Simulation summary

hexagonal Ta6BSi2 (P-62m) was studied in r2SCAN+rVV10, where its density of states within about 0.2 eV of the Fermi level equals 0.960 states/eV per atom.

Within rev-vdW-DF2, trigonal ZrHfNbN3 (P3m1) (ε_biax = -0.75% in the (0001) plane) is found to have a density of states within about 0.2 eV of the Fermi level of 0.347 states/eV per atom, an energy relative to the unstrained cell of 1.879 meV/atom and a mean in-plane stress, positive in tension of -3.412 GPa.

monoclinic ordered Zr0.25Ti0.75Si (Cm) was studied in DFT (r2SCAN), where its density of states within about 0.2 eV of the Fermi level equals 0.359 states/eV per atom.

Hf3GeSn2 (P3m1) (on the lattice of Pb3GeSn2) was studied in hybrid DFT (HSE06) (remark: doubtful: a control may not isolate what it is meant to, or may not be quite as described), where its density of states within about 0.2 eV of the Fermi level equals 0.554 states/eV per atom.

tetragonal TiNbRu6 (P4/mmm) was studied in DFT (LDA), where its density of states within about 0.2 eV of the Fermi level equals 1.205 states/eV per atom.

Cu2GaZn3 (P-4m2) (on the lattice of Cu2GaAl3) was studied in vdW-DF2, where its density of states within about 0.2 eV of the Fermi level equals 0.324 states/eV per atom.

Within DFT (PBEsol), monoclinic InGa3P2Sb2 (Pm) is found to have a density of states within about 0.2 eV of the Fermi level of 0.053 states/eV per atom.

CdSnAsSb (R3m) (+4.5% uniaxial strain along [0001]) was studied in PBEsol+D3(BJ), where its density of states within about 0.2 eV of the Fermi level equals 0.107 states/eV per atom, its energy relative to the unstrained cell equals 12.03 meV/atom and its uniaxial stress, positive in tension equals 2.925 GPa.